First-principles data

bond-breaking step NH3* → NH2* + hydrogen adatom on molybdenum (110) with a preadsorbed N(CH3)2 density of 4.5 nm⁻², supercell area of 1.12 nm²; harmonic transition-state theory on RPBE//rev-vdW-DF2 (remark: the layer rearranges into a higher form than its reference, and a lower one may exist; the barrier may be too high, as the path starts above the reactants' lowest state); log10 of the reverse rate constant in s⁻¹ at 300 °C, per site at unit coverages: -1.3
the reaction SiIN(CH3)2* → SiN(CH3)2* + I* on Si-terminated hexagonal MoSi2(10-11); harmonic transition-state theory on rev-vdW-DF2 (remark: this method missed its lab check on barriers; the surface itself rearranges; the saddle has no imaginary mode on a rigid slab); log10 of the reverse rate constant in s⁻¹ at 300 °C, per site at unit coverages: 4.1
Ru(acac)3* + O* → Ru(CH3C(O)CHC(CH2)O)(acac)2* + OH* on Ru(0001), acac: acetylacetonate; harmonic transition-state theory on optB88-vdW//rev-vdW-DF2 (remark: the same calculation in rev-vdW-DF2 missed its lab check on barriers; close to its periodic image, so may depend on the cell's size; the barrier may be too low, as DFT didn't follow the whole path); log10 of the reverse rate constant in s⁻¹ at 300 °C, per site at unit coverages: -4.6
Mo(NH3)Br4* → MoBr4* + NH3* on the Mo/N-terminated β-Mo2N(001) surface; harmonic transition-state theory on RPBE//rev-vdW-DF2 (remark: the program warned about an electronic state; no saddle was found on the path); log10 of the reverse rate constant in s⁻¹ at 300 °C, per site at unit coverages: 7.6